Simulation summary

| compound | space group | system | theory | remark | surface energy γ [J/m2] |
|---|---|---|---|---|---|
| K₃Sr₂SbO₆ | #12 | (001) surface plane | r2SCAN meta-GGA | - | 0.6 |
| Ba(N₃)₂ (barium diazide) | #11 | (110) surface plane | r2SCAN meta-GGA | - | 0.3 |
| BeAl₂SiN₄ | #121 | (102) surface plane | r2SCAN meta-GGA | - | 2.6 |
| Bi₄GeSe₇ | #164 | (10-14) surface plane | r2SCAN meta-GGA | - | 0.3 |
| Ba₇LaRh₃ | #8 | (0001) surface plane | r²SCAN+rVV10 | - | 0.3 |
| δ-WN | P-6m2 | (10-10) surface | DFT (PBEsol) | - | 1.7 |
| Na₂ZrTeO₆ | #14 | (001) surface plane | r2SCAN meta-GGA | may be polar | 1.6 |
| CaZn₂Ge₂ | #139 | (001) surface plane | r²SCAN+rVV10 | - | 0.9 |
| HfPtAl | #189 | (11-20) surface plane | r2SCAN meta-GGA | - | 2.0 |
| InAl2N3 | Cmc21 | (110) surface | r²SCAN+rVV10 | - | 2.3 |
| BaAu₄Al₄ | #87 | (130) surface plane | r2SCAN meta-GGA | - | 1.0 |
| Ga₂S₃ (gallium sesquisulfide) | #164 | (0001) surface plane | r²SCAN+rVV10 | - | 0.1 |
| DyTiFe5Co6 | Imm2 | (130) surface | r2SCAN meta-GGA | - | 2.2 |
| Tl8S3Cl2 | C2/m | (110) surface | r²SCAN+rVV10 | - | 0.3 |
| VFe₆Ge | #166 | (01-15) surface plane | r2SCAN meta-GGA | - | 2.3 |
| Pb₅Sb₈S₁₇ | #15 | (021) surface plane | r²SCAN+rVV10 | perhaps lowered by a distortion | 0.4 |